Compound  Case  Method  Remark  Result
pre-reaction complex of the gas-phase protolysis AlF3 + CH3OH → Al(CH3O)F2 + HF  singlet state  ωB97X-D3(BJ)  -  entropy change from the isolated reactants at 298 K and 1 bar -139.9 J/(mol K); Σq_Hirshfeld (atoms of reactant 1) -0.36 e
precursor complex for gas-phase conversion of HF and Si(NH2)4 into NH3 and SiF(NH2)3  singlet; second reactant: a molecular model of an amino group; surface modeled: silicon nitride  ωB97X-D3(BJ)  -  entropy change from the isolated reactants at 298 K and 1 bar -120.0 J/(mol K); Σq_Hirshfeld (atoms of reactant 1) -0.16 e
encounter complex of GaF3 and SiF2 preceding the gas-phase insertion that yields Ga(SiF3)F2  singlet state  ωB97X-D3(BJ)  -  entropy change from the isolated reactants at 298 K and 1 bar -157.3 J/(mol K); bond length d_Ga–F of the additional bond between the two reacting species 1.90 Å; MBO of the extra Ga–F bond between the two reactants 0.54; Σq_Hirshfeld (atoms of reactant 1) 0.01 e
the reactant complex of the gas-phase reaction Hf(CH3CH2NCH3)4 + SiH3OH → Hf(CH3CH2NCH3)3(OSiH3) + CH3CH2NHCH3  singlet; second reactant: a molecular model of a lone silanol, in its smallest model; surface modeled: silica  ωB97X-D3(BJ)  -  entropy change from the isolated reactants at 298 K and 1 bar -211.4 J/(mol K); bond length d_N–Si of the additional bond between the two reacting species 2.00 Å; MBO of the extra N–Si bond between the two reactants 0.60; Σq_Hirshfeld (atoms of reactant 1) 0.13 e
reactant complex of the gas-phase ligand exchange Ru(EtCp)2 + AlH3 → RuH(EtCp) + AlH2(EtCp)  singlet state  ωB97X-D3(BJ)  -  entropy change from the isolated reactants at 298 K and 1 bar -138.4 J/(mol K); Σq_Hirshfeld (atoms of reactant 1) 0.26 e
product complex of the gas-phase reaction HfI4 + Si(OCH3)(OSiH3)3 → Hf(OSi(OSiH3)3)I3 + CH3I  singlet; second reactant: a molecular model of a methoxy group; surface modeled: silica  ωB97X-D3(BJ)  -  entropy change from the isolated reactants at 298 K and 1 bar -217.6 J/(mol K); bond length d_Hf–O of the additional bond between the two reacting species 2.34 Å; MBO of the extra Hf–O bond between the two reactants 0.29; Σq_Hirshfeld (atoms of reactant 1) 0.17 e
an intermediate of the gas-phase ligand exchange Pt(MeCp)(CH3)3 + AlH3 → PtH(MeCp)(CH3)2 + AlH2(CH3)  singlet, with both the old and the new bonds  ωB97X-D3(BJ)  -  entropy change from the isolated reactants at 298 K and 1 bar -163.4 J/(mol K); bond length d_Pt–Al of the additional bond between the two reacting species 2.49 Å; MBO of the extra Pt–Al bond between the two reactants 0.46; bond length d_H–Al of the additional bond between the two reacting species 1.99 Å; MBO of the extra H–Al bond between the two reactants 0.15; Σq_Hirshfeld (atoms of reactant 1) 0.14 e
intermediate of the gas-phase ligand exchange Ru(EtCp)(dmpd) + AlH3 → RuH(EtCp) + AlH2(dmpd)  singlet, with both the old and the new bonds; dmpd: 2,4-dimethylpentadienyl  ωB97X-D3(BJ)  -  entropy change from the isolated reactants at 298 K and 1 bar -165.9 J/(mol K); bond length d_Ru–Al of the additional bond between the two reacting species 2.41 Å; MBO of the extra Ru–Al bond between the two reactants 0.54; bond length d_Ru–H of the additional bond between the two reacting species 1.65 Å; MBO of the extra Ru–H bond between the two reactants 0.48; Σq_Hirshfeld (atoms of reactant 1) -0.01 e
intermediate of the gas-phase silylation Rh(acac)(cod) + SiH4 → Rh(SiH3)(cod) + Hacac  singlet, whose only reacting bonds are the old Rh-O and the new Rh-Si; Hacac: acetylacetone (enol), acac: acetylacetonate, cod: 1,5-cyclooctadiene  ωB97X-D3(BJ)  -  entropy change from the isolated reactants at 298 K and 1 bar -138.2 J/(mol K); bond length d_Rh–H of the additional bond between the two reacting species 1.56 Å; MBO of the extra Rh–H bond between the two reactants 0.76; Σq_Hirshfeld (atoms of reactant 1) 0.19 e
reactant complex of the gas-phase reaction CH3C(O)OH + SiH(NH2)3 → H2 + Si(NH2)3(OC(O)(CH3))  singlet; second reactant: a molecular model of a hydride on nitride; surface modeled: silicon nitride  ωB97X-D3(BJ)  -  entropy change from the isolated reactants at 298 K and 1 bar -156.7 J/(mol K); bond length d_H–N of the additional bond between the two reacting species 1.78 Å; MBO of the extra H–N bond between the two reactants 0.14; Σq_Hirshfeld (atoms of reactant 1) -0.08 e
intermediate species in the vapor-phase ligand exchange of MoO2Br2 with BCl3 producing MoO2BrCl and BBrCl2  singlet, with both the reactant and the product bonds  ωB97X-D3(BJ)  -  entropy change from the isolated reactants at 298 K and 1 bar -160.0 J/(mol K); Σq_Hirshfeld (atoms of reactant 1) 0.15 e
the product complex of the gas-phase ligand exchange MoCl4 + Zn(C2H5)2 → Mo(C2H5)Cl3 + Zn(C2H5)Cl  triplet  ωB97X-D3(BJ)  -  entropy change from the isolated reactants at 298 K and 1 bar -180.7 J/(mol K); bond length d_Mo–C of the additional bond between the two reacting species 2.47 Å; MBO of the extra Mo–C bond between the two reactants 0.24; bond length d_Mo–H of the additional bond between the two reacting species 2.06 Å; MBO of the extra Mo–H bond between the two reactants 0.20; r(Cl-Zn) for the shorter additional inter-reactant bond 2.55 Å
an intermediate of the gas-phase addition WO2Cl2 + BH3 → WH(O)(BH2O)Cl2  singlet, with both the old and the new bonds  ωB97X-D3(BJ)  -  entropy change from the isolated reactants at 298 K and 1 bar -145.0 J/(mol K); bond length d_W–B of the additional bond between the two reacting species 2.42 Å; MBO of the extra W–B bond between the two reactants 0.28; Σq_Hirshfeld (atoms of reactant 1) 0.08 e
product complex of the gas-phase ligand exchange Rh(acac)(cod) + Al(CH3)3 → Rh(CH3)(cod) + Al(acac)(CH3)2  singlet; acac: acetylacetonate, cod: 1,5-cyclooctadiene  ωB97X-D3(BJ)  -  entropy change from the isolated reactants at 298 K and 1 bar -206.2 J/(mol K); bond length d_Rh–Al of the additional bond between the two reacting species 2.38 Å; MBO of the extra Rh–Al bond between the two reactants 0.57; bond length d_Rh–C of the additional bond between the two reacting species 2.11 Å; MBO of the extra Rh–C bond between the two reactants 0.74; Σq_Hirshfeld (atoms of reactant 1) 0.19 e
the reactant complex of the gas-phase oxidative addition Ir(EtCp) + HI → IrH(EtCp)I  triplet  ωB97X-D3(BJ)  -  entropy change from the isolated reactants at 298 K and 1 bar -139.2 J/(mol K); Σq_Hirshfeld (atoms of reactant 1) -0.19 e; total spin population on the atoms of the first reactant 1.88
the product complex of the gas-phase reaction NH3 + Si(OCH3)(OSiH3)3 → CH3OH + Si(NH2)(OSiH3)3  singlet; second reactant: a molecular model of a methoxy group; surface modeled: silica  ωB97X-D3(BJ)  -  entropy change from the isolated reactants at 298 K and 1 bar -161.3 J/(mol K); Σq_Hirshfeld (atoms of reactant 1) 0.10 e
the reactant complex of the gas-phase protolysis ZnCl2 + N2H4 → Zn(NH2NH)Cl + HCl  singlet  ωB97X-D3(BJ)  -  entropy change from the isolated reactants at 298 K and 1 bar -126.9 J/(mol K); Σq_Hirshfeld (atoms of reactant 1) -0.22 e
RhCl3···SiH4 precursor complex on the gas-phase oxidative-addition pathway to RhH(SiH3)Cl3  singlet state  ωB97X-D3(BJ)  a ground state's spin is unsure  entropy change from the isolated reactants at 298 K and 1 bar -136.1 J/(mol K)
product complex of the gas-phase ligand exchange Ir(acac)(CO)2 + SiH2I2 → IrI(CO)2 + SiH2IOC(CH3)(CHC(CH3)(O))  singlet; acac: acetylacetonate  ωB97X-D3(BJ)  -  entropy change from the isolated reactants at 298 K and 1 bar -173.6 J/(mol K); bond length d_Ir–I of the additional bond between the two reacting species 2.67 Å; MBO of the extra Ir–I bond between the two reactants 0.53; Σq_Hirshfeld (atoms of reactant 1) 0.09 e
pre-reaction complex of the gas-phase protolysis ZnCl2 + CH3OH → Zn(CH3O)Cl + HCl  singlet state  ωB97X-D3(BJ)  -  entropy change from the isolated reactants at 298 K and 1 bar -116.9 J/(mol K); Σq_Hirshfeld (atoms of reactant 1) -0.19 e
reactant-side complex in the vapor-phase reaction between Si(CH3)3(OCH3) and Si(OH)(NH2)3 (product Si(CH3)3(OSi(NH2)3), byproduct CH3OH)  singlet; second reactant: a molecular model of a silanol on nitride; surface modeled: silicon nitride  ωB97X-D3(BJ)  -  entropy change from the isolated reactants at 298 K and 1 bar -171.5 J/(mol K); Σq_Hirshfeld (atoms of reactant 1) 0.07 e
the product complex of the gas-phase ligand exchange GeCl4 + Al(C2H5)3 → GeCl3CH2CH3 + Al(C2H5)2Cl  singlet  ωB97X-D3(BJ)  -  entropy change from the isolated reactants at 298 K and 1 bar -166.0 J/(mol K); bond length d_Cl–Al of the additional bond between the two reacting species 2.53 Å; MBO of the extra Cl–Al bond between the two reactants 0.35; Σq_Hirshfeld (atoms of reactant 1) -0.05 e
reactant complex of the gas-phase ligand exchange RuCp2 + AlCl3 → RuCpCl + AlCpCl2  singlet state  ωB97X-D3(BJ)  -  entropy change from the isolated reactants at 298 K and 1 bar -150.9 J/(mol K); Σq_Hirshfeld (atoms of reactant 1) 0.32 e
the reactant complex of the gas-phase abstraction Mo(PhEt)2 + OH → Mo(cyclo[C(CHCH3)CHCHCHCHCH])(PhEt) + H2O  doublet; PhEt: ethylbenzene  ωB97X-D3(BJ)  -  entropy change from the isolated reactants at 298 K and 1 bar -134.0 J/(mol K); bond length d_H–O of the additional bond between the two reacting species 1.80 Å; Σq_Hirshfeld (atoms of reactant 1) 0.49 e; total spin population on the atoms of the first reactant 1.00
association complex formed by Al(CH3)2Cl and Al(C2H5)3 in the gas phase before they exchange ligands to yield Al(C2H5)(CH3)Cl and Al(C2H5)2(CH3)  singlet state  ωB97X-D3(BJ)  -  entropy change from the isolated reactants at 298 K and 1 bar -206.1 J/(mol K); bond length d_Cl–Al of the additional bond between the two reacting species 2.29 Å; MBO of the extra Cl–Al bond between the two reactants 0.63; Σq_Hirshfeld (atoms of reactant 1) -0.04 e
intermediate of the gas-phase ligand exchange Ni(acac)2 + BH3 → NiH(acac) + BH2OC(CH3)(CHC(CH3)(O))  triplet, with both the old and the new bonds; acac: acetylacetonate  ωB97X-D3(BJ)  a ground state's spin is unsure  entropy change from the isolated reactants at 298 K and 1 bar -150.2 J/(mol K)
the product complex of the gas-phase ligand exchange Hf(CH3O)4 + Si2H6 → HfH(CH3O)3 + CH3OSiH2SiH3  singlet  ωB97X-D3(BJ)  -  entropy change from the isolated reactants at 298 K and 1 bar -179.2 J/(mol K); bond length d_O–Si of the additional bond between the two reacting species 2.04 Å; MBO of the extra O–Si bond between the two reactants 0.42; Σq_Hirshfeld (atoms of reactant 1) 0.20 e
reactant complex of the gas-phase reaction HfCpCl3 + Si(OOH)(OSiH3)3 → Hf(OOSi(OSiH3)3)CpCl2 + HCl  singlet; second reactant: a molecular model of a hydroperoxide; surface modeled: silica  ωB97X-D3(BJ)  -  entropy change from the isolated reactants at 298 K and 1 bar -250.8 J/(mol K); bond length d_Hf–O of the additional bond between the two reacting species 2.33 Å; MBO of the extra Hf–O bond between the two reactants 0.28; bond length d_Hf–H of the additional bond between the two reacting species 2.45 Å; MBO of the extra Hf–H bond between the two reactants 0.14; Σq_Hirshfeld (atoms of reactant 1) -0.08 e
reactant complex of the gas-phase ligand exchange Ru(EtCp)(dmpd) + AlH3 → RuH(dmpd) + AlH2(EtCp)  singlet; dmpd: 2,4-dimethylpentadienyl  ωB97X-D3(BJ)  -  entropy change from the isolated reactants at 298 K and 1 bar -162.5 J/(mol K); bond length d_Ru–Al of the additional bond between the two reacting species 2.75 Å; MBO of the extra Ru–Al bond between the two reactants 0.32; Σq_Hirshfeld (atoms of reactant 1) 0.42 e
the reactant complex of the gas-phase reaction Al(CH3CH(CH3)O)(CH3)2 + SiCl(OSiH3)3 → Al(CH3)2Cl + Si(OSiH3)3(OCH(CH3)2)  singlet; second reactant: a molecular model of a chloride; surface modeled: silica  ωB97X-D3(BJ)  -  entropy change from the isolated reactants at 298 K and 1 bar -266.9 J/(mol K); bond length d_Al–O of the additional bond between the two reacting species 1.88 Å; MBO of the extra Al–O bond between the two reactants 0.57; Σq_Hirshfeld (atoms of reactant 1) 0.09 e
intermediate species in the vapor-phase ligand exchange of HfCl4 with Al(CH3)3 producing Hf(CH3)Cl3 and Al(CH3)2Cl  singlet, with both the reactant and the product bonds  ωB97X-D3(BJ)  -  entropy change from the isolated reactants at 298 K and 1 bar -185.3 J/(mol K); bond length d_Hf–Al of the additional bond between the two reacting species 2.76 Å; MBO of the extra Hf–Al bond between the two reactants 0.15; bond length d_Hf–C of the additional bond between the two reacting species 2.58 Å; MBO of the extra Hf–C bond between the two reactants 0.39; Σq_Hirshfeld (atoms of reactant 1) -0.14 e
product complex of the gas-phase reaction Hf(N(CH3)2)4 + cyclo[NHSiH2NHSiH2] → Hf(cyclo[NSiH2NHSiH2])(N(CH3)2)3 + HN(CH3)2  singlet; second reactant: a molecular model of a silazane ring of two Si; surface modeled: silicon nitride  ωB97X-D3(BJ)  a structure keeps a stray imaginary mode  entropy change from the isolated reactants at 298 K and 1 bar -207.1 J/(mol K)